First-principles data

Crystal	Symmetry	Case	Theory	Result
rhombohedral Mn2ZnC	R-3m, rhombohedral	Ge dopant on a C site, 1 out of 7	HSE06	density of states within about 0.4 eV of the Fermi energy 0.331 states/eV per atom; spin polarization near E_F -12.45 %; highest spin moment of any atom 3.387 Bohr magnetons
L12 Pt3Sn	Pm-3m, cubic	-	optB88-vdW	density of states within about 0.4 eV of the Fermi energy 0.350 states/eV per atom